Computed values

PBEsol predicts that the close-packed steps, alternately of type A and type B, between (0001) terraces of hexagonal titanium (Ti) (P63/mmc, hexagonal) (vicinal (0 1 -1 11), 13.8 Å terraces, step height 1 ML, no reconstruction, avg. of 2 alternating steps) (remark: the same calculation in r2SCAN+rVV10 missed its lab check) has a step formation energy per period of 231 meV and a step formation energy per length of 79.5 meV/Å.
r2SCAN+rVV10 on rescaled PBEsol geometries gives the ledge along [010] on the (100)-oriented surface of cubic molybdenum (Mo) (Im-3m, cubic) (obtained from the unreconstructed stepped (701) surface with single-layer steps and 10.9 Å terraces) (remark: this method missed its lab check; not converged with the slab's thickness or the k-mesh) a step formation energy per period of 16 meV.
r2SCAN+rVV10 on rescaled PBEsol geometries gives the non-close-packed step running along [11-2] on the (111) surface of nickel disilicide (NiSi2) (fluorite-type, stepped (597) surface, no reconstruction, full Si-Ni-Si terrace termination, terrace width = 13.3 Å, step height = 1 layer, minimum-energy edge (PBEsol, mid-range μ), CN_min = 5 (Si), stoichiometric) (remark: this method missed its lab check) a step formation energy per period of 1066 meV and a step formation energy per length of 161.9 meV/Å.